Computed values

According to r²SCAN+rVV10, the etch step (*Si)GeH2F + HF(g) → *SiH + GeH2F2(g) (HF breaking the last Ge-Si back bond) on Si(111), with one H on each top Si atom (1.15 nm² cell) (remark: not checked against measurements) has an adsorption energy before reaction (negative if bound) of -0.42 eV, a reaction energy from the separated reactants to the separated products of -0.21 eV, a reaction energy before product desorption, relative to the separated reactants of -0.33 eV and a reaction energy of the product desorption step of 0.12 eV.

According to rev-vdW-DF2//r²SCAN+rVV10, the reaction O-Si(nPr)(OMe)2* + H → O-Si(OMe)2* + C3H8 (ligand's removal by a hydrogen atom; following O-H* + Si(nPr)(OMe)3 → O-Si(nPr)(OMe)2* + MeOH; the grafted Si is bonded to one O of the surface) on α-cristobalite SiO2(101) with 4.9 single silanols per nm² (1.63 nm² cell) (remark: not checked against measurements) has an adsorption energy before reaction (negative if bound) of -0.03 eV, a reaction energy from separated reactants to separated products of -0.55 eV, a reaction energy ΔE, separated reactants → adsorbed products (before desorption) of -0.82 eV and an E<sub>des</sub> (product) of 0.27 eV.